1. B2 AgSc (space group Pm-3m, No. 221): DFT-PBE elastic stiffness c44 43.80 GPa, VRH Poisson's ratio 0.344, longitudinal wave velocity of the polycrystalline aggregate 4.376 km/s, shear sound speed (polycrystalline) 2.136 km/s, θD from the mean sound velocity 262.1 K
2. IrRu2Co (space group P-6m2): MACE-MPA-0 (machine-learned potential) elastic stiffness c44 147.8 GPa, VRH Poisson's ratio 0.270, longitudinal wave velocity of the polycrystalline aggregate 6.270 km/s, shear sound speed (polycrystalline) 3.521 km/s, θD from the mean sound velocity 491.1 K
3. CoGe2Si2Ti (space group R3m, No. 160): MACE-MPA-0 (machine-learned potential) elastic stiffness c44 86.72 GPa, VRH Poisson's ratio 0.288, longitudinal wave velocity of the polycrystalline aggregate 5.888 km/s, shear sound speed (polycrystalline) 3.211 km/s, θD from the mean sound velocity 427.6 K
4. Mg2O6SiTi (space group R3, No. 146): MACE-MPA-0 (machine-learned potential) elastic stiffness c44 77.14 GPa, VRH Poisson's ratio 0.264, longitudinal wave velocity of the polycrystalline aggregate 8.852 km/s, shear sound speed (polycrystalline) 5.015 km/s, θD from the mean sound velocity 776.1 K
5. Mg2PI (space group R3m): PET-OMat-S+D3(BJ) (machine-learned potential) elastic stiffness c44 4.19 GPa, VRH Poisson's ratio 0.352
6. Ga3P2As (space group I-4m2): MACE-MPA-0 (machine-learned potential) elastic stiffness c44 52.07 GPa, VRH Poisson's ratio 0.272, empirically estimated Vickers hardness 6.320 GPa, longitudinal wave velocity of the polycrystalline aggregate 5.511 km/s, shear sound speed (polycrystalline) 3.084 km/s, θD from the mean sound velocity 366.1 K
7. Cd5Zn3S7Se (space group P3m1): Stillinger-Weber (force field) elastic stiffness c44 33.77 GPa, VRH Poisson's ratio 0.275, longitudinal wave velocity of the polycrystalline aggregate 5.095 km/s, shear sound speed (polycrystalline) 2.839 km/s, θD from the mean sound velocity 330.4 K
8. LuO8Si2Ta (space group I-4m2, No. 119): SevenNet-l3i5 (machine-learned potential) elastic stiffness c44 91.93 GPa, VRH Poisson's ratio 0.307, longitudinal wave velocity of the polycrystalline aggregate 7.181 km/s, shear sound speed (polycrystalline) 3.788 km/s, θD from the mean sound velocity 566.8 K
9. BaSrCdAs2 (space group P3m1): PET-MAD-S 1.6 (machine-learned potential) elastic stiffness c44 22.87 GPa
10. In2SeTe (space group R3m, No. 160): PBE+D3 (remark: doubtful) elastic stiffness c44 8.21 GPa, VRH Poisson's ratio 0.287
11. CdMg2O4Zn (space group R-3m, No. 166): MACE-MPA-0 (machine-learned potential) elastic stiffness c44 58.37 GPa, VRH Poisson's ratio 0.298, longitudinal wave velocity of the polycrystalline aggregate 6.486 km/s, shear sound speed (polycrystalline) 3.478 km/s, θD from the mean sound velocity 524.5 K
12. CaCdGeP2 (space group P63mc): DFT-PBEsol (remark: doubtful) elastic stiffness c44 23.73 GPa, VRH Poisson's ratio 0.353, longitudinal wave velocity of the polycrystalline aggregate 4.279 km/s, shear sound speed (polycrystalline) 2.041 km/s, θD from the mean sound velocity 241.5 K